monoclinic FeNaAs₂O₇ (space group C2, #5) | DFT-HSE06 | maximum absolute site-projected moment within Fe spheres: 4.09 μB
tetragonal In₄Pd₂Sc (space group P4/mmm, #123) | DFT-r2SCAN | atomic volume: 20.4 A^3/atom
tetragonal Be₂GeSiP₄ (space group I4̄, #82) | DFT-r2SCAN | hole effective mass m_h* in the (001) plane: 0.39 m_0 | hole effective mass along [001]: 0.42 m_0
orthorhombic Ga₅Cu₃Sc₂ (space group Cmc2₁, #36) | DFT-r2SCAN | 3d orbital population per Sc atom (occupied states): 1.9 | DOS-weighted average of E − E_F over occupied Sc 3d states: -2.13 eV | 3d orbital population per Cu atom (occupied states): 9.7 | DOS-weighted average of E − E_F over occupied Cu 3d states: -3.83 eV | 4s orbital population per Ga atom (occupied states): 1.2 | DOS-weighted average of E − E_F over occupied Ga 4s states: -6.75 eV
orthorhombic cobalt(III) oxide (space group Pbca, #61) | r2SCAN+U shifted to the HSE06 gap | direct optical absorption onset E_onset at 1 μm⁻¹: 3.66 eV | computed optical absorption onset relative to E_g: 0.10 eV | direct optical absorption onset E_onset at 10 μm⁻¹: 3.81 eV | 589 nm absorption coefficient due to k-conserving transitions: 0.00 per μm | ideal solar cell efficiency for a 0.5 μm thick absorber with direct absorption only: 0.7 %
rhombohedral In₄Pd₂Mg (space group R3̄m, #166) | DFT-r2SCAN | unscreened Drude plasma energy: 6.61 eV | lowest bare plasma energy over all polarisations: 4.89 eV | lowest plasmon energy: 11.43 eV | −ε′/ε″ (633 nm): 1.7 | α_s (opaque sample): 22 % | fraction of daylight transmitted by a 10-nm-thick film: 34 %
orthorhombic AuCaBaSi₃ (space group Fmmm, #69) | DFT-r2SCAN | interband ε_2 at 0.5 eV: 25 | interband ε_2 at 0.75 eV: 21 | interband ε_2 at 1 eV: 10 | interband ε_2 at 1.25 eV: 8.5 | interband ε_2 at 1.5 eV: 10 | interband ε_2 at 2 eV: 14
triclinic SnZn₃ (space group P1̄, #2), 119Sn Mössbauer spectrum | DFT-r2SCAN | Sn Mössbauer isomer shift with respect to CaSnO₃ or SnO₂: 2.30 mm/s | electric quadrupole splitting at the tin nucleus: 0.89 mm/s | principal EFG component V_zz at the Sn site: -10.4 ×10²¹ V/m² | EFG asymmetry parameter η at the Sn site: 0.43
hexagonal Ir₃Ni₂Y (space group P6/mmm, #191) | DFT-r2SCAN | optical reflectivity R at 450 nm: 63 % | optical reflectivity R at 550 nm: 65 % | optical reflectivity R at 633 nm: 68 % | optical reflectivity R at 650 nm: 67 %
orthorhombic GaPtMgCa (space group Cmc2₁, #36) | DFT-r2SCAN | bulk modulus K: 60 GPa
monoclinic PaYNa₂Te₄ (space group P2/m, #10) | r2SCAN+rVV10 | magnetic moment per atom: 0.00 μ_B/atom
ScRu2RhC (space group P4/mmm) | DFT-r2SCAN | electronic density of states at the Fermi level N(E_F): 0.37 per eV per atom